Crystal; Space group; System; Theory; ΔM_tot [μ_B]
Ba2SiSe4; P21/m; neutral Si vacancy, Si-rich; r2SCAN+rVV10; 0.0